Computed values

V_O–N complex near the a-SiO2/a-InGaZnO4 interface, model 2, d_int = 1.3 Å (in a-InGaZnO4, from interface #2)
functional: HSE06
remark: one site in one model; the glass itself may hold the carrier; the passivant doesn't stay bonded at the defect; includes a wider rearrangement of the stack; an unsure charge correction; this method missed its lab check
ε(+4/+3) − E_VBM, a-InGaZnO4: 0.96 eV